* In₂Ga₆Al (#65): r2SCAN interband imaginary permittivity ε″ at 3 eV 9.4, interband imaginary permittivity ε″ at 5 eV 1.8
* Ba₂Rh₂GeSi (#99): r2SCAN+rVV10 interband imaginary permittivity ε″ at 3 eV 12, interband imaginary permittivity ε″ at 5 eV 4.6
* Ba3Pt3Sn (Cmcm): r2SCAN interband imaginary permittivity ε″ at 3 eV 9.0, interband imaginary permittivity ε″ at 5 eV 6.0
* CaCu2In3 (Cmcm): r2SCAN interband imaginary permittivity ε″ at 0.5 eV 41, interband imaginary permittivity ε″ at 0.75 eV 33, interband imaginary permittivity ε″ at 1 eV 32, interband imaginary permittivity ε″ at 1.25 eV 47, interband imaginary permittivity ε″ at 1.5 eV 44, interband imaginary permittivity ε″ at 2 eV 35
* Ti₄CoNi (#123): r2SCAN interband imaginary permittivity ε″ at 3 eV 16, interband imaginary permittivity ε″ at 5 eV 9.5
* Mg₄WRh₅ (#123): r2SCAN interband imaginary permittivity ε″ at 0.5 eV 85, interband imaginary permittivity ε″ at 0.75 eV 41, interband imaginary permittivity ε″ at 1 eV 26, interband imaginary permittivity ε″ at 1.25 eV 29, interband imaginary permittivity ε″ at 1.5 eV 23, interband imaginary permittivity ε″ at 2 eV 15
* NiRhAuSn (#216): r2SCAN interband imaginary permittivity ε″ at 0.5 eV 31, interband imaginary permittivity ε″ at 0.75 eV 23, interband imaginary permittivity ε″ at 1 eV 23, interband imaginary permittivity ε″ at 1.25 eV 19, interband imaginary permittivity ε″ at 1.5 eV 14, interband imaginary permittivity ε″ at 2 eV 14
* BaRh2P4 (I4/mmm): r2SCAN interband imaginary permittivity ε″ at 0.5 eV 63, interband imaginary permittivity ε″ at 0.75 eV 20, interband imaginary permittivity ε″ at 1 eV 14, interband imaginary permittivity ε″ at 1.25 eV 11, interband imaginary permittivity ε″ at 1.5 eV 10, interband imaginary permittivity ε″ at 2 eV 12